{"formula": "Ni₃Fe", "sg": "Pnma", "xc": "DFT (r2SCAN)", "states at the Fermi level per eV per atom of its element (Fe 3d)": 0.49, "states at the Fermi level per eV per atom of its element (Ni 3d)": 0.73}
{"formula": "SnLa₃Te₂", "sg": "C2/c", "xc": "r²SCAN+rVV10", "states at the Fermi level per eV per atom of its element (La 5d)": 0.52, "states at the Fermi level per eV per atom of its element (La 4f)": 0.094, "states at the Fermi level per eV per atom of its element (Sn 5s)": 0.003, "states at the Fermi level per eV per atom of its element (Sn 5p)": 0.16, "states at the Fermi level per eV per atom of its element (Te 5s)": 0.002, "states at the Fermi level per eV per atom of its element (Te 5p)": 0.051}
{"formula": "Ti5Fe4Pd", "sg": "P4/mmm", "xc": "DFT (r2SCAN)", "states at the Fermi level per eV per atom of its element (Ti 3d)": 0.49, "states at the Fermi level per eV per atom of its element (Fe 3d)": 0.66, "states at the Fermi level per eV per atom of its element (Pd 4d)": 0.33}
{"formula": "In₃Au₃Y₂Ca", "sg": "Amm2", "xc": "DFT (r2SCAN)", "states at the Fermi level per eV per atom of its element (Ca 3d)": 0.43, "states at the Fermi level per eV per atom of its element (Y 4d)": 0.71, "states at the Fermi level per eV per atom of its element (Au 5d)": 0.063, "states at the Fermi level per eV per atom of its element (In 5s)": 0.031, "states at the Fermi level per eV per atom of its element (In 5p)": 0.41}
{"formula": "Hf₃Y₂Ge₄", "sg": "P4₁2₁2", "xc": "DFT (r2SCAN)", "states at the Fermi level per eV per atom of its element (Y 4d)": 0.74, "states at the Fermi level per eV per atom of its element (Hf 5d)": 1.02, "states at the Fermi level per eV per atom of its element (Ge 4s)": 0.009, "states at the Fermi level per eV per atom of its element (Ge 4p)": 0.096}
{"formula": "ZnIrSc", "sg": "Cmcm", "xc": "DFT (r2SCAN)", "states at the Fermi level per eV per atom of its element (Sc 3d)": 0.71, "states at the Fermi level per eV per atom of its element (Ir 5d)": 0.30, "states at the Fermi level per eV per atom of its element (Zn 3d)": 0.015}
{"formula": "Ca2RuGa2", "sg": "Immm", "xc": "DFT (r2SCAN)", "states at the Fermi level per eV per atom of its element (Ca 3d)": 0.31, "states at the Fermi level per eV per atom of its element (Ru 4d)": 0.72, "states at the Fermi level per eV per atom of its element (Ga 4s)": 0.022, "states at the Fermi level per eV per atom of its element (Ga 4p)": 0.48}
{"formula": "In₄Ag₂Sr₃", "sg": "C2/m", "xc": "DFT (r2SCAN)", "states at the Fermi level per eV per atom of its element (Sr 4d)": 0.42, "states at the Fermi level per eV per atom of its element (Ag 4d)": 0.043, "states at the Fermi level per eV per atom of its element (In 5s)": 0.025, "states at the Fermi level per eV per atom of its element (In 5p)": 0.58}